Calculated properties

Within r²SCAN on r²SCAN+rVV10 geometries, a surface Si atom (bonded to 3 Si, and to O of the adsorbate; 0.2 Å above the adsorbate-free surface's top heavy atom) beside reacted RuO4 (split into HO3Ru (with H from the slab, on Si) and O (on Si)) on Si(110), with one H on each top Si atom (coverage 0.80 per nm²) (remark: other products may be lower) is found to have a Bader charge of Si (ground state) of 1.07 e and a Bader charge of Si (with the core hole, counting its charge) of 0.10 e.